DFT results

Formula & Case & Method & Remark & Result \\
\hline
the reaction HCOOH* → HCOO* + H* on Pt(111) & - & harmonic transition-state theory on r2SCAN+rVV10//rev-vdW-DF2 & the same calculation in rev-vdW-DF2 missed its lab check on barriers & log10 of the forward rate constant in s⁻¹ (200 °C) 8.4; log10 of the forward rate constant in s⁻¹ (300 °C) 9.2; log10 of the forward rate constant in s⁻¹ (400 °C) 9.7; log10 of the backward rate constant in s⁻¹ (300 °C, per site at unit coverages) 6.3; log10 of the reaction probability per collision from the gas (300 °C) -0.5 \\
the reaction Ti(NH2)(HI)I2* → Ti(NH2)I2* + HI* on N/Ti-terminated TiN(100) & - & harmonic transition-state theory on r2SCAN+rVV10//rev-vdW-DF2 & the same calculation in rev-vdW-DF2 missed its lab check on barriers; a bond is so stretched that an adsorbate may be little more than its pieces; no saddle was found on the path & log10 of the forward rate constant in s⁻¹ (200 °C) 11.3; log10 of the forward rate constant in s⁻¹ (300 °C) 11.8; log10 of the forward rate constant in s⁻¹ (400 °C) 12.1 \\
the reaction Ru(CO)4* → Ru(CO)3* + CO* on Ru(0001) precovered with 7.9 O per nm² & 1.02 nm² cell & harmonic transition-state theory on optB88-vdW//rev-vdW-DF2 & the same calculation in rev-vdW-DF2 missed its lab check on clean surfaces' barriers; a ligand is bound by another atom than usual & log10 of the forward rate constant in s⁻¹ (200 °C) 11.2; log10 of the forward rate constant in s⁻¹ (300 °C) 11.5; log10 of the forward rate constant in s⁻¹ (400 °C) 11.7 \\
the reaction Al(CH3CH(CH2)CH3)3* → Al(CH3CH(CH2)CH3)2* + CH3CH(CH2)CH3* on Al/Ni-terminated NiAl(110) precovered with 7.3 CO per nm² & 1.64 nm² cell & harmonic transition-state theory on rev-vdW-DF2 & this method missed its lab check on clean surfaces' barriers; it may split as it lands; the barrier may be far too high, as the top wasn't joined to the reactant; no saddle, as the path falls straight to the products; may be too fast, as any rise to the separated fragments isn't counted & log10 of the forward rate constant in s⁻¹ (200 °C) 3.0; log10 of the forward rate constant in s⁻¹ (300 °C) 4.4; log10 of the forward rate constant in s⁻¹ (400 °C) 5.4 \\
the reaction Mo((CH3)3CN)2(N(CH3)2)2* → Mo((CH3)3CN)2(CH3NCH2)(N(CH3)2)* + H* on Si-terminated tetragonal MoSi2(112) precovered with 3.6 I per nm² & 1.65 nm² cell & harmonic transition-state theory on optB88-vdW//rev-vdW-DF2 & the same calculation in rev-vdW-DF2 missed its lab check on clean surfaces' barriers; may be too fast, as any rise to the separated fragments isn't counted & log10 of the forward rate constant in s⁻¹ (200 °C) -3.5; log10 of the forward rate constant in s⁻¹ (300 °C) -0.6; log10 of the forward rate constant in s⁻¹ (400 °C) 1.5 \\
the reaction Rh(EtCp)(chd)* → Rh(chd)* + (EtCp)* on Rh(111) precovered with 7.6 CO per nm² & 1.57 nm² cell, chd: 1,3-cyclohexadiene & harmonic transition-state theory on r2SCAN+rVV10//rev-vdW-DF2 & the same calculation in rev-vdW-DF2 missed its lab check on clean surfaces' barriers; a lower path may have been missed; DFT didn't follow the whole path; the slab's lower magnetic state isn't used; may be too fast, as any rise to the separated fragments isn't counted & log10 of the forward rate constant in s⁻¹ (200 °C) 9.1; log10 of the forward rate constant in s⁻¹ (300 °C) 9.5; log10 of the forward rate constant in s⁻¹ (400 °C) 9.9 \\
the reaction MoP(PF3)4* → MoP(PF3)3* + PF3* on Mo/N-terminated β-Mo2N(001) & - & harmonic transition-state theory on rev-vdW-DF2 & this method missed its lab check on barriers; a pose with a barely broken bond is lower; the barrier may be too low, as DFT didn't follow the whole path; an earlier saddle may be higher & log10 of the forward rate constant in s⁻¹ (200 °C) 11.8; log10 of the forward rate constant in s⁻¹ (300 °C) 12.0; log10 of the forward rate constant in s⁻¹ (400 °C) 12.2 \\
SiH$_4$* → SiH$_3$* + H* on the Si/Ti-terminated C54-TiSi$_2$(131) surface (lattice parameters a < b < c) & - & harmonic transition-state theory on optB88-vdW//rev-vdW-DF2 & the same calculation in rev-vdW-DF2 missed its lab check on barriers & log10 of the forward rate constant in s⁻¹ (200 °C) 12.6; log10 of the forward rate constant in s⁻¹ (300 °C) 12.7; log10 of the forward rate constant in s⁻¹ (400 °C) 12.8; log10 of the backward rate constant in s⁻¹ (300 °C, per site at unit coverages) 8.2; log10 of the reaction probability per collision from the gas (300 °C) 0.0 \\
MoO$_2$Cl$_2$* + Si* → MoO$_2$Cl* + SiCl* on Si-terminated Mo$_3$Si(110) with a Si precoverage of 8.9 per nm² & periodic surface cell of 1.35 square nanometres & harmonic transition-state theory on rev-vdW-DF2 & this method missed its lab check on clean surfaces' barriers; an adsorbed state may be short-lived; the surface itself rearranges; the layer rearranges into a higher form than its reference, and a lower one may exist; a lower path, on which other bonds change too, may exist; may be too fast, as any rise to the separated fragments isn't counted; further bonds break past the saddle & log10 of the forward rate constant in s⁻¹ (200 °C, per site at unit coverages) 4.2; log10 of the forward rate constant in s⁻¹ (300 °C, per site at unit coverages) 5.7; log10 of the forward rate constant in s⁻¹ (400 °C, per site at unit coverages) 6.7 \\
1,3-CHD* → cyclo[CH$_2$CHCHCHCHCH]* + H* on the Ir(100) surface & chd: 1,3-cyclohexadiene & harmonic transition-state theory on optB88-vdW//rev-vdW-DF2 & the same calculation in rev-vdW-DF2 missed its lab check on barriers & log10 of the forward rate constant in s⁻¹ (200 °C) 11.8; log10 of the forward rate constant in s⁻¹ (300 °C) 12.0; log10 of the forward rate constant in s⁻¹ (400 °C) 12.1; log10 of the backward rate constant in s⁻¹ (300 °C, per site at unit coverages) 3.6; log10 of the reaction probability per collision from the gas (300 °C) 0.0 \\
the reaction Al(CH3)Cl* → Al(CH3)* + Cl* on Ni(111) & - & harmonic transition-state theory on r2SCAN+rVV10//rev-vdW-DF2 & the same calculation in rev-vdW-DF2 missed its lab check on barriers; the saddle is mainly another motion than the bond's breaking & log10 of the forward rate constant in s⁻¹ (200 °C) 11.8; log10 of the forward rate constant in s⁻¹ (300 °C) 11.9; log10 of the forward rate constant in s⁻¹ (400 °C) 12.0; log10 of the backward rate constant in s⁻¹ (300 °C, per site at unit coverages) 9.7 \\
Ta(HCl)NCl$_4$(ads) → TaNCl$_4$(ads) + HCl(ads) on ε-TaN(10-11) (N termination) & - & harmonic transition-state theory on rev-vdW-DF2 & this method missed its lab check on barriers; no saddle, as the path falls straight to the products; a reactant or product has no intact minimum; further bonds break past the saddle & log10 of the forward rate constant in s⁻¹ (200 °C) 10.9; log10 of the forward rate constant in s⁻¹ (300 °C) 11.3; log10 of the forward rate constant in s⁻¹ (400 °C) 11.6 \\
decomposition of adsorbed Al(CH$_3$)$_3$ to adsorbed Al(CH$_3$)$_2$ and adsorbed CH$_3$ on Mo(321) with 7.2 preadsorbed Cl atoms per nm² & periodic surface cell of 1.11 square nanometres & harmonic transition-state theory on r2SCAN+rVV10//rev-vdW-DF2 & the same calculation in rev-vdW-DF2 missed its lab check on clean surfaces' barriers; an adsorbed state may be short-lived; the layer rearranges into a higher form than its reference, and a lower one may exist; may be too fast, as any rise to the separated fragments isn't counted & log10 of the forward rate constant in s⁻¹ (200 °C) 12.3; log10 of the forward rate constant in s⁻¹ (300 °C) 12.5; log10 of the forward rate constant in s⁻¹ (400 °C) 12.7 \\
reaction H2* + Cl* → HCl* + H* on Al/Cu-terminated θ-CuAl2(101) & - & harmonic transition-state theory on r2SCAN+rVV10//rev-vdW-DF2 & the same calculation in rev-vdW-DF2 missed its lab check on barriers & log10 of the forward rate constant in s⁻¹ (200 °C, per site at unit coverages) -3.1; log10 of the forward rate constant in s⁻¹ (300 °C, per site at unit coverages) -1.0; log10 of the forward rate constant in s⁻¹ (400 °C, per site at unit coverages) 0.6; log10 of the backward rate constant in s⁻¹ (300 °C, per site at unit coverages) 10.8 \\
reaction Hf(CH3O)(MeCp)2(CH3)* + H* → Hf(CH3O)(MeCp)2* + CH4* on Si-terminated HfSi(210) (axes b < c < a) & - & harmonic transition-state theory on optB88-vdW//rev-vdW-DF2 & the same calculation in rev-vdW-DF2 missed its lab check on barriers & log10 of the forward rate constant in s⁻¹ (200 °C, per site at unit coverages) -5.2; log10 of the forward rate constant in s⁻¹ (300 °C, per site at unit coverages) -1.7; log10 of the forward rate constant in s⁻¹ (400 °C, per site at unit coverages) 0.7; log10 of the backward rate constant in s⁻¹ (300 °C, per site at unit coverages) -10.1 \\
surface reaction ZrBr$_4$* + AlI$_2$* → AlBrI$_2$* + ZrBr$_3$* on Al-terminated D0_23-ZrAl$_3$(110) & - & harmonic transition-state theory on rev-vdW-DF2 & this method missed its lab check on barriers; further bonds break past the saddle & log10 of the forward rate constant in s⁻¹ (200 °C, per site at unit coverages) 5.3; log10 of the forward rate constant in s⁻¹ (300 °C, per site at unit coverages) 6.6; log10 of the forward rate constant in s⁻¹ (400 °C, per site at unit coverages) 7.5; log10 of the backward rate constant in s⁻¹ (300 °C, per site at unit coverages) 10.1 \\
reaction Cu(P(CH3)3)(Cp)* → Cu(Cp)* + P(CH3)3* on Al/Cu-terminated η2-CuAl(001) (axes b < c < a) & - & harmonic transition-state theory on optB88-vdW//rev-vdW-DF2 & the same calculation in rev-vdW-DF2 missed its lab check on barriers & log10 of the forward rate constant in s⁻¹ (200 °C) 11.4; log10 of the forward rate constant in s⁻¹ (300 °C) 11.6; log10 of the forward rate constant in s⁻¹ (400 °C) 11.7; log10 of the backward rate constant in s⁻¹ (300 °C, per site at unit coverages) 6.5; log10 of the reaction probability per collision from the gas (300 °C) 0.0 \\
reaction Ru(acac)3* → Ru(CH3C(O)CC(CH3)O)(acac)2* + H* on Al-terminated RuAl(100) precovered with 4.3 C2H5 per nm² & 1.61 nm² cell, acac: acetylacetonate & harmonic transition-state theory on rev-vdW-DF2 & this method missed its lab check on clean surfaces' barriers; may be too fast, as any rise to the separated fragments isn't counted & log10 of the forward rate constant in s⁻¹ (200 °C) -9.0; log10 of the forward rate constant in s⁻¹ (300 °C) -5.1; log10 of the forward rate constant in s⁻¹ (400 °C) -2.3; log10 of the reaction probability per collision from the gas (300 °C, if the layer doesn't block it) -22.4 \\
cyclo[CH$_2$CH$_2$CH$_2$CH$_2$CH$_2$](a) → cyclo[CH$_2$CH$_2$CH$_2$CH$_2$CH](a) + H(a) step on a Ni$_2$Al$_3$(10-11) slab with Al termination & - & harmonic transition-state theory on RPBE//rev-vdW-DF2 & the reactant is unbound in this method, so this means little & log10 of the forward rate constant in s⁻¹ (200 °C) 1.3; log10 of the forward rate constant in s⁻¹ (300 °C) 3.1; log10 of the forward rate constant in s⁻¹ (400 °C) 4.3 \\
the reaction Hf(CH3)2* + H* → Hf(CH3)* + CH4* on Hf/N-terminated HfN(100) & - & harmonic transition-state theory on RPBE//rev-vdW-DF2 & only an estimate, as no saddle converged & log10 of the forward rate constant in s⁻¹ (200 °C, per site at unit coverages) 1.8; log10 of the forward rate constant in s⁻¹ (300 °C, per site at unit coverages) 4.0; log10 of the forward rate constant in s⁻¹ (400 °C, per site at unit coverages) 5.6; log10 of the backward rate constant in s⁻¹ (300 °C, per site at unit coverages) 12.5 \\
bond scission step Si$_2$H$_6$* → SiH$_3$SiH$_2$* + H* on the Co/Si-terminated (100) facet of CoSi at an initial coverage of 8.5 Cl* per nm² & periodic surface cell of 1.17 square nanometres & harmonic transition-state theory on r2SCAN+rVV10//rev-vdW-DF2 & the same calculation in rev-vdW-DF2 missed its lab check on clean surfaces' barriers; the surface itself rearranges; it may split as it lands; the layer rearranges into a higher form than its reference, and a lower one may exist; the slab's lower magnetic state isn't used & log10 of the forward rate constant in s⁻¹ (200 °C) 1.3; log10 of the forward rate constant in s⁻¹ (300 °C) 3.0; log10 of the forward rate constant in s⁻¹ (400 °C) 4.1 \\
reaction SiH3N(CH3)2* → SiH2N(CH3)2* + H* on Si-terminated IrSi(011) (axes b < a < c) precovered with 2.5 CH2CHCH2 per nm² & periodic surface cell of 1.57 square nanometres & harmonic transition-state theory on r2SCAN+rVV10//rev-vdW-DF2 & the same calculation in rev-vdW-DF2 missed its lab check on clean surfaces' barriers; the layer rearranges into a higher form than its reference, and a lower one may exist; it may split as it lands; may be too fast, as any rise to the separated fragments isn't counted & log10 of the forward rate constant in s⁻¹ (200 °C) 10.9; log10 of the forward rate constant in s⁻¹ (300 °C) 11.1; log10 of the forward rate constant in s⁻¹ (400 °C) 11.3 \\
NiCl$_2$* → NiCl* + Cl* over Ni-terminated δ-Ni$_2$Si(100) (axes b < a < c) in the presence of 9.6 O per nm² & periodic surface cell of 1.05 square nanometres & harmonic transition-state theory on RPBE//rev-vdW-DF2 & the surface itself rearranges; an adsorbed state may be short-lived; it may split as it lands; the layer has a lower arrangement that the search missed; the barrier may be too high, as the path starts above the reactants' lowest state; the layer rearranges into a higher form than its reference, and a lower one may exist; may include a further rebuilding of the surface; the saddle is mainly another motion than the bond's breaking & log10 of the forward rate constant in s⁻¹ (200 °C) 4.0; log10 of the forward rate constant in s⁻¹ (300 °C) 5.4; log10 of the forward rate constant in s⁻¹ (400 °C) 6.4 \\
hydrogenation of the surface acac ligand to Hacac* by CH$_3$CH$_2$OH*, leaving CH$_3$CH$_2$O*, on Cu(111) & Hacac: acetylacetone (enol), acac: acetylacetonate & harmonic transition-state theory on RPBE//rev-vdW-DF2 & a lower minimum lies just before the saddle & log10 of the forward rate constant in s⁻¹ (200 °C, per site at unit coverages) 10.7; log10 of the forward rate constant in s⁻¹ (300 °C, per site at unit coverages) 10.8; log10 of the forward rate constant in s⁻¹ (400 °C, per site at unit coverages) 10.9 \\
the reaction SiH3Cl* → SiH3* + Cl* on Si-terminated NbSi2(10-12) precovered with 7.8 CH3 per nm² & 1.53 nm² cell & harmonic transition-state theory on optB88-vdW//rev-vdW-DF2 & the same calculation in rev-vdW-DF2 missed its lab check on clean surfaces' barriers; the surface itself rearranges; the layer rearranges into a higher form than its reference, and a lower one may exist; the barrier may be too high, as the path starts above the reactants' lowest state; may include a further rebuilding of the surface; the barrier may be too low, as DFT didn't follow the whole path & log10 of the forward rate constant in s⁻¹ (200 °C) 4.6; log10 of the forward rate constant in s⁻¹ (300 °C) 6.0; log10 of the forward rate constant in s⁻¹ (400 °C) 7.0; log10 of the backward rate constant in s⁻¹ (300 °C, per site at unit coverages) 1.3 \\
the reaction Co(acac)2* → Co(CH3C(O)CC(CH3)O)(acac)* + H* on Co/Si-terminated CoSi2(110) & acac: acetylacetonate & harmonic transition-state theory on optB88-vdW//rev-vdW-DF2 & the same calculation in rev-vdW-DF2 missed its lab check on barriers & log10 of the forward rate constant in s⁻¹ (200 °C) 1.8; log10 of the forward rate constant in s⁻¹ (300 °C) 3.9; log10 of the forward rate constant in s⁻¹ (400 °C) 5.5; log10 of the backward rate constant in s⁻¹ (300 °C, per site at unit coverages) 8.3; log10 of the reaction probability per collision from the gas (300 °C) 0.0 \\
decomposition of SiH$_3$Cl* to SiH$_2$Cl* + H* on Ru/Si-terminated RuSi(110) in the CsCl structure type, preloaded with 13.4 O/nm² & periodic surface cell of 0.97 square nanometres & harmonic transition-state theory on r2SCAN+rVV10//rev-vdW-DF2 & the same calculation in rev-vdW-DF2 missed its lab check on clean surfaces' barriers; the surface itself rearranges; the layer rearranges into a lower form than its reference; it may split as it lands; the layer has a lower arrangement that the search missed; counts from the reactant's rearranged layer; may include a further rebuilding of the surface; may be too fast, as any rise to the separated fragments isn't counted & log10 of the forward rate constant in s⁻¹ (200 °C) -5.2; log10 of the forward rate constant in s⁻¹ (300 °C) -2.3; log10 of the forward rate constant in s⁻¹ (400 °C) -0.3 \\
Co(CO)$_4$* dissociation to Co(CO)$_3$* and CO* on Al–Co-terminated CoAl(110) with an adlayer of 14.3 Al atoms nm⁻² & periodic surface cell of 0.91 square nanometres & harmonic transition-state theory on RPBE//rev-vdW-DF2 & the surface itself rearranges; no saddle was found on the path; may be too fast, as any rise to the separated fragments isn't counted & log10 of the forward rate constant in s⁻¹ (200 °C) -2.3; log10 of the forward rate constant in s⁻¹ (300 °C) 0.1; log10 of the forward rate constant in s⁻¹ (400 °C) 1.8; log10 of the reaction probability per collision from the gas (300 °C) -2.6 \\
cyclo[CH(SiH)CHCHCHCH]* ⟶ (Cp)* + SiH* on Mo$_5$Si$_3$(110) with Si termination & - & harmonic transition-state theory on RPBE//rev-vdW-DF2 & - & log10 of the forward rate constant in s⁻¹ (200 °C) 1.7; log10 of the forward rate constant in s⁻¹ (300 °C) 3.7; log10 of the forward rate constant in s⁻¹ (400 °C) 5.1; log10 of the backward rate constant in s⁻¹ (300 °C, per site at unit coverages) 6.6 \\
reaction Ni(CH3CH(CH2)NC(CH3)NCH(CH3)CH3)* → Ni* + CH3CH(CH2)NC(CH3)NCH(CH3)CH3* on Ni/Si-terminated NiSi(010) (axes b < a < c) & - & harmonic transition-state theory on rev-vdW-DF2 & this method missed its lab check on barriers; the barrier may be too low, as DFT didn't follow the whole path & log10 of the forward rate constant in s⁻¹ (200 °C) 0.4; log10 of the forward rate constant in s⁻¹ (300 °C) 2.5; log10 of the forward rate constant in s⁻¹ (400 °C) 4.0; log10 of the backward rate constant in s⁻¹ (300 °C, per site at unit coverages) 2.5 \\
reaction PtF6* → PtF5* + F* on Si-terminated PtSi(011) (axes b < a < c) precovered with 5.1 F per nm² & periodic surface cell of 1.58 square nanometres & harmonic transition-state theory on rev-vdW-DF2 & this method missed its lab check on clean surfaces' barriers; the surface itself rearranges; an adsorbed state may be short-lived; the barrier may be too high, as the path starts above the reactants' lowest state; the layer rearranges into a higher form than its reference, and a lower one may exist; a lower path, on which other bonds change too, may exist; may be too fast, as any rise to the separated fragments isn't counted; further bonds break past the saddle & log10 of the forward rate constant in s⁻¹ (200 °C) 8.4; log10 of the forward rate constant in s⁻¹ (300 °C) 9.3; log10 of the forward rate constant in s⁻¹ (400 °C) 9.9 \\
Co(PF$_3$)$_3$* → Co(PF$_3$)$_2$* + PF$_3$* on Co(0001) & - & harmonic transition-state theory on optB88-vdW//rev-vdW-DF2 & the same calculation in rev-vdW-DF2 missed its lab check on barriers; a bond is so stretched that an adsorbate may be little more than its pieces; a ligand is bound by another atom than usual & log10 of the forward rate constant in s⁻¹ (200 °C) 8.4; log10 of the forward rate constant in s⁻¹ (300 °C) 9.1; log10 of the forward rate constant in s⁻¹ (400 °C) 9.6; log10 of the backward rate constant in s⁻¹ (300 °C, per site at unit coverages) 7.6 \\